Compound & Space group & System & Functional & Distance from Si to its nearest atom (at the core, charge +1) [Å] & Löwdin charge of Si (at the core, charge +1) [e] & Distance of its best site from the core's centre (charge +1) [Å] & Excess Voronoi volume of its best site in the clean core (charge +1) [%] \\
\hline
GaAs & F-43m & Si_Ga substitutional defect at a 30° Shockley partial with Ga core, Burgers vector 1/6⟨112⟩, line along ⟨110⟩, glide plane (111), core structure: glide set, with its core atoms paired along the line, one defect per 16.0 Å of line & r2SCAN & 2.36 & 0.26 & 0.8 & -0.4 \\